First-principles data

At the r2SCAN meta-GGA level, a neutral N interstitial in Pd₅CuSn₂ (space group Pbam, orthorhombic) (relative to the pure elements, supercell of 32 atoms) shows a ΔEf of 3.1 eV. According to r2SCAN meta-GGA, YAu2Al2 (space group I4/mmm) has an a-axis lattice constant of 4.120 angstrom, a unit-cell parameter c of 11.57 angstrom, a mass per unit volume of 9.077 g/cm3, a mean nearest-neighbor separation of 2.696 angstrom and a minimum interatomic distance of 2.565 angstrom. At the HSE06 hybrid DFT level, a neutral Ru vacancy in RuSbP (space group Pmn21) (24-atom cell, from the pure elements) (remark: doubtful: it includes the strain energy of another functional's geometry) shows a ΔEf of 4.3 eV. According to DFT (PBEsol), Zr₄Ti₇MnV₄ (space group I4mm, tetragonal) has a formation energy from the elements of 0.0 eV per atom. At the HSE06 hybrid DFT level, a (110)-oriented VAgAl₂ surface (space group P4/mmm, tetragonal) (7.8 Å thick film) shows a calculated electronic band gap of 0.0 eV. According to HISS, a (110)-oriented Sc₂IrPt surface (space group P4/mmm, tetragonal) (4.5 Å thick film) (remark: doubtful) has a DOS near EF (about ±0.2 eV) of 0.579 states/eV per atom. At the WC level, Zr₃RhNiAuZn₃ (space group P3, trigonal) shows a DOS near EF (about ±0.4 eV) of 0.653 states/eV per atom. At the PET-OMAD-S (machine-learned potential) level, Si substituting for As (next to 2 Al and 2 In) in In₂AlAs₃ (space group C222₁, orthorhombic) (1 in every 12 substituted) shows a substitution energy E_sub of 1.5 eV.